Calculated properties

1. polar orthorhombic HfO2 (space group Pca2_1) with 6.25% of the cations replaced by La and 6.25% by Ta, in-plane cell vectors of the polar phase's (001) plane scaled by 0% biaxial strain, own orientation of lowest energy, one special quasi-random Hf28La2Ta2O64 cell: r2SCAN+rVV10 effective coordination number (ECN) of La 6.8, d_mean(La), bond length 2.368 angstrom, effective coordination number (ECN) of Hf 6.7, d_mean(Hf), bond length 2.134 angstrom, effective coordination number (ECN) of Ta 6.5, d_mean(Ta), bond length 2.045 angstrom
2. a single Sn adatom at a close-packed step of V(110): transition-state theory on r2SCAN+rVV10 with PBEsol's prefactor (remark: this method missed its lab check on barriers; the search for paths was incomplete) jump rate per path over the step edge to the lower terrace at 25 °C 4e-05 s⁻¹, jump rate per path over the step edge to the lower terrace at 100 °C 0.094 s⁻¹, jump rate per path over the step edge to the lower terrace at 250 °C 650 s⁻¹, jump rate per path over the step edge to the lower terrace at 400 °C 88000 s⁻¹
3. corundum (Al2O3), Al-site Sc, global-minimum configuration found for each charge state: DD-r2SCAN (remark: the supercell may bias an open shell's anisotropy; not checked against measurements) gradient of formation energy against tensile biaxial strain, (001) plane, charge -1, p-type limit (EF at VBM) -424 meV/%, strain derivative of the defect formation energy for uniaxial stress along [100] (tensile strain positive), charge state -1, EF at the VBM, minimum over defect orientations -154 meV/%, maximum strain derivative of the defect formation energy over orientations, uniaxial tension along [100], charge state -1, Fermi level at the VBM -140 meV/%
4. rutile SnO2 [P42/mnm], Al on Sn's site next to Al on Sn's site, charge 0, spin 1, about C1 symmetry: r2SCAN on HSE06 geometries N↑ − N↓ summed over all Al atoms -0.02 electrons, N↑ − N↓ summed over all O atoms 2.06 electrons, N↑ − N↓ summed over all Sn atoms -0.03 electrons
5. NH2NH adsorbed on Ru(10-15) precovered with 8.9 O per nm², 1.35 nm² cell: rev-vdW-DF2 (remark: the layer rearranges into a higher form than its reference, and a lower one may exist; the search may have missed a lower arrangement of the layer) closest N(ads)–Ru(surf) contact 2.11 angstrom, r_max(N–H), adsorbate-internal bonds 1.05 angstrom, d(N–N) in the adsorbate 1.43 angstrom
6. bare W(110) surface, one impact of a neutral 25 eV H atom, at normal incidence, lateral offsets 0.87 Å from W at the top and 0.84 Å from W 2.1 Å down from the top, surface at 0 K: r2SCAN molecular dynamics (remark: not checked against measurements; one trajectory, not a mean; leaves out the loss to the electrons, which may be larger) KE of reflected H 22.91 eV, ratio of outgoing to incoming kinetic energy for scattered hydrogen 91.6 %, θ_out of reflected H w.r.t. the surface normal 51 degrees, scattering angle of reflected H relative to the incident direction 129 degrees
7. interstitial Cu atom in the vicinity of the a-HfO2/a-InGaZn4O7 interface, located 1.7 Å inside the amorphous InGaZn4O7 layer from interface 2, coordinated by 4 O at charge +3 and by 3 O + 2 Zn at charge +1: TASK (remark: one site in one model; includes a wider rearrangement of the stack; the defect moves or rebonds away from this site; its depth differs with its charge) effective Hubbard correlation energy U of the defect at charge +2 1.67 eV
8. solid YF3 [Pnma], etch reaction YF3(s) + 2 CO(g) → YF3(CO)2(g): ωB97M-V//r2SCAN+rVV10 (remark: only r2SCAN+rVV10 has a lab check's verdict) energy change of the overall reaction per etched atom 3.89 eV
9. interstitial O atom in the vicinity of the a-Al2O3/a-In3GaZn2O8 interface, 2.4 Å inside amorphous In3GaZn2O8 from interface 1, 2×Ga + 1×O bonding in charge state +2, 2×Ga + 1×Zn in charge state -2: DFT-HSE06 (remark: one site in one model; the glass itself may hold the carrier; the defect moves or rebonds away from this site; not converged with the cell's size; its depth differs with its charge; this method missed its lab check; includes rebonding) ΔQ = (Σ mi ΔR_i²)^½ between charge states 0 and -2 29.1 amu^½ Å
10. amorphous In-Ga mixed oxide with a molar In-to-Ga ratio of 1:1, O atom (bonded to 2 In and 2 Ga; to 1 In and 2 Ga without the defect; 3.20 Å from the defect) at an O vacancy (charge +2; the missing O was bonded to 1 In and 2 Ga; nearest metals Ga at 1.9 Å, Ga at 2.1 Å, In at 2.4 Å, In at 3.4 Å and In at 3.6 Å): HSE06 on r2SCAN geometries (remark: such values missed their lab check; a learned potential made the glass; the sign means little, as η is near 1) NQCC C_Q for ¹⁷O -4.30 MHz
11. pristine Cu(111), C atom (bonded to 3 H and Si; one of 3 alike) of intact adsorbed SiMe3(NH2), coverage = 1.14/nm2: r2SCAN ΔSCF on r2SCAN+rVV10 geometries (remark: its lab check passed, but had no case like this; the hole is probably overscreened in this small cell) C 1s binding energy (referenced to the Fermi level, calibrated to one measured line) 284.33 eV
12. Si dangling bond (backed by three Si) with B in place of the Si near the interface of SiO2 on Si0.75Ge0.25(001) strained to Si, at a depth of 0.8 Å in the Si0.75Ge0.25 from interface 2: HISS (remark: one site in one model; the same calculation in HSE06 missed its lab check) thermodynamic charge-state transition energy (0/-1) from the valence band top of Si0.75Ge0.25 0.85 eV
13. bare bixbyite Y2O3(111), surface O atom (bonded to H and 3 Y; 0.2 Å above the adsorbate-free surface's top heavy atom) beside reacted acetylacetone (enol) (split into C5H7O2 (on Y) and H (on O)), coverage 0.52 per nm²: HSE06 ΔSCF on r2SCAN+rVV10 geometries (remark: its lab check passed, but had no case like this; other products may be lower) O 1s core-level binding energy (CLBE, from the surface's pre-adsorption vacuum level, aligned to one measured peak) 536.48 eV, O 1s chemical shift referenced to the substrate's own O 1s line 2.73 eV
14. the reaction SiCl4* → SiCl3* + Cl* on Si-terminated CoSi2(111) precovered with 0.7 iPr-dad per nm², 1.49 nm² cell, iPr-dad: 1,4-diisopropyl-1,4-diazabutadiene: optB88-vdW//rev-vdW-DF2 (remark: the same calculation in rev-vdW-DF2 missed its lab check on clean surfaces' barriers) barrier height from the adsorbed reactant to the transition state 0.93 eV, transition-state energy relative to the gas-phase reactant 0.25 eV
15. amorphous InGaZnO4 surface with OH at an areal density of 6.9 nm⁻², C atom (in C12H29N3Ta; bonded to 3 H and C; one of 7 alike) of the adsorbed product of the step O-H* + Ta(NtBu)(NEt2)3 → O-Ta(NtBu)(NEt2)2* + HNEt2, coverage = 0.86/nm2: HSE06 ΔSCF on r2SCAN+rVV10 geometries (remark: not checked against measurements; one small patch, and a learned potential made the glass; the surface is metastable, as it has a lower form; the product may have lower forms) core-level C 1s binding-energy shift (relative to C bonded to 3 H and C in gaseous Ta(NtBu)(NEt2)3, C-C 1.53 Å) -0.38 eV
16. CF4(ads) on clean Al(111), coverage 0.91 × 10¹⁴ cm⁻², molecular state: r2SCAN+rVV10 (remark: some Bader basins are ill defined) net QTAIM charge of the adsorbate -0.04 e
17. single Ta adatom at a close-packed step of Nb(110): transition-state theory on PBEsol (remark: the same calculation in r2SCAN+rVV10 missed its lab check on barriers) hopping rate per path along the step edge, at its foot, at 25 °C 23000 s⁻¹, hopping rate per path along the step edge, at its foot, at 100 °C 870000 s⁻¹, hopping rate per path along the step edge, at its foot, at 250 °C 5.6e+07 s⁻¹, hopping rate per path along the step edge, at its foot, at 400 °C 5.6e+08 s⁻¹
18. SiH4* + I* → SiH3* + HI* on the Si-terminated (10-11) surface of hexagonal MoSi2: r2SCAN+rVV10//rev-vdW-DF2 (remark: the same calculation in rev-vdW-DF2 missed its lab check; the surface itself rearranges; only an estimate, as no saddle converged) Ea relative to separately adsorbed reactants 1.50 eV
19. Al7BN8 [Cm, #8], B-site Sr, ordered alloy: DD-RSH-CAM shortest Sr–N bond length, q = +2 2.31 angstrom, off-center displacement of Sr (charge state +2) 0.13 angstrom, shortest Sr–N bond length, q = +1 2.33 angstrom, off-center displacement of Sr (charge state +1) 0.16 angstrom, shortest Sr–N bond length, q = 0 2.35 angstrom, off-center displacement of Sr (charge state 0) 0.10 angstrom
20. interstitial oxygen in amorphous indium gallium oxide (In:Ga = 1:5), at a site where it rests at charge 0 as a peroxide ion, with O bonded to Ga at 1.86 Å, Ga at 2.35 Å, and O bonded to Ga at 2.04 Å, Ga at 2.19 Å, In at 2.32 Å: HSE06 (relaxed in HSE06) (remark: a learned potential made the glass; not checked against measurements, and a related check on crystals missed; the RPA puts such levels lower in energy; one site in one model; includes a lasting rearrangement of the glass) transition level (2-/0) below Ec 1.40 eV
21. amorphous form of In2O3, In atom (neighbours O at 2.10, 2.11, 2.14, 2.16 and 2.25 Å; nearest metal In at 3.23 Å; 2.61 Å from the defect) at interstitial H (charge +1; as a hydroxyl; nearest metals In at 2.6 Å, In at 2.7 Å, In at 2.7 Å, In at 2.9 Å and In at 2.9 Å): r2SCAN ΔSCF (remark: not checked against measurements; a learned potential made the glass; without the cell's charged background, about 0.2 eV higher per unit of positive charge) In 3d core-level shift (CLS) from the mean In binding energy in the pristine film 0.31 eV
22. Ge on Si's site with added H near the interface of nitrided SiO2 on the polar faces of 4H-SiC, depth 3.2 Å into 4H-SiC measured from interface 1, the (0001) Si face of 4H-SiC facing nitrided SiO2: DFT-HSE06 (remark: one site in one model; this method missed its lab check) isotropic part of the 73Ge hyperfine tensor at the atom with the largest spin, charge state 0 -203.4 MHz
23. (101) surface of α-cristobalite SiO2 with 4.9 Q³ silanols per nm², reaction O-SiHCl2* + H2O → O-SiCl2(OH)* + H2 (co-reactant's ligand exchange; following O-H* + SiHCl3 → O-SiHCl2* + HCl; the grafted Si is bonded to one O of the surface), 1.63 nm² supercell: HSE06-D3(BJ)//r2SCAN+rVV10 (remark: r2SCAN+rVV10 missed its lab check on barriers) forward barrier from the adsorbed state 1.37 eV, transition state energy ETS referenced to the non-interacting reactants 0.67 eV, transition-state energy relative to the adsorbed products 1.83 eV
24. amorphous Ga-Zn oxide (Ga:Zn = 5:1), Zn atom (neighbours O at 1.90, 1.93, 1.95 and 2.36 Å; H at 1.74 Å; nearest metal Ga at 2.96 Å; 1.74 Å from the defect) at an O vacancy holding two H (charge +1; as two H on metals; the missing O was bonded to 2 Ga and 1 Zn; nearest metals Ga at 1.8 Å, Ga at 2.2 Å, Zn at 2.3 Å, Ga at 2.9 Å and Ga at 3.2 Å): LAK on r2SCAN geometries (remark: a learned potential made the glass; the structure isn't a minimum in HSE06; this form is never the stable one in HSE06) integrated s spin density within the atom's PAW sphere -0.010 electrons, np↑ − np↓ within the atomic PAW sphere 0.022 electrons, d contribution to the atomic spin moment inside the PAW sphere 0.075 electrons
25. gaseous nitrogen (N2), N atom (bonded to N; one of 2 alike), free gas-phase molecule: all-electron r2SCAN ΔSCF on r2SCAN+rVV10 geometries nitrogen 1s core-electron binding energy shift (ΔCEBE) from N bonded to 3 H in gaseous NH3 4.34 eV
26. tetragonal (P42/nmc) phase of Hf0.5Zr0.5O2 doped with Al on 12.5% of cation sites, with 3.12% of the O sites vacant for charge compensation, in-plane cell vectors of the polar phase's (001) plane scaled by -2% biaxial strain, own orientation of lowest energy, one special quasi-random Hf14Zr14Al4O62 cell: HSE06 on r2SCAN+rVV10 geometries (remark: the same calculation in r2SCAN+rVV10 missed its lab check; the tetragonal cell is distorted, and is tetragonal only on average) energy relative to the monoclinic film 22.1 meV per formula unit
27. Al3Hf [I4/mmm, #139], interstitial Hf, Strukturbericht D0_22: DFT-PBEsol (remark: not checked against measurements; its lowest form is Hf on Al's site plus Al interstitial) effective formation energy at 300 °C and exact stoichiometry 2.05 eV, binding energy Eb (positive if bound) for Hf on Al's site and Al interstitial 0.08 eV
28. HfC [Fm-3m], in tension along [100], other stresses relaxed: DFT-r2SCAN (remark: past the first instability in r2SCAN) strain energy at 10% tensile strain 132.5 meV/atom, strain energy at 12.5% tensile strain 189.5 meV/atom, strain energy at 15% tensile strain 250.3 meV/atom, strain energy at 17.5% tensile strain 313.1 meV/atom, strain energy at 20% tensile strain 376.6 meV/atom, strain energy at 22.5% tensile strain 440.0 meV/atom
29. gas-phase dissociative ionization e⁻ + VEtCl3 → VEtCl2⁺ + Cl + 2 e⁻: CCSD(T)//ωB97X-D3(BJ) (remark: not checked against measurements; some of this molecule's thresholds have a large triples correction) thermodynamic threshold (T = 0 K) 11.49 eV
30. amorphous In-Zn mixed oxide with a molar In-to-Zn ratio of 2:1, O atom (bonded to 1 In and 3 Zn at 1.93 to 2.35 Å), defect-free, melt-quenched sample 7: HSE06 on r2SCAN geometries (remark: such values missed their lab check; a learned potential made the glass) NQCC C_Q for ¹⁷O 0.54 MHz
31. pristine m-WO3(001), ordered monolayer of the thiol C11H25NS (R-SH → RS* + H*, R = 11-aminoundecyl, H* on a surface anion), 1.84 molecules/nm², 1 per cell: rev-vdW-DF2 (remark: this kind of calculation missed its lab check; protons moved, so the layer isn't quite the equation's product) molecular layer thickness, taken as the vertical distance from the uncoated surface's top atom to the layer's top atom, H not counted 5.5 angstrom
32. bare RuAl(110) surface, ordered monolayer of the carboxylic acid C3H6O2 (R-COOH → RCOO* + ½ H2, R = ethyl), 3.99 molecules/nm², 1 per cell: optB88-vdW on rev-vdW-DF2 geometries (remark: not checked against measurements; r2SCAN+rVV10's magnetism here may be an artefact; noisy by about 0.05 eV) work function Φ of the uncoated substrate 4.92 eV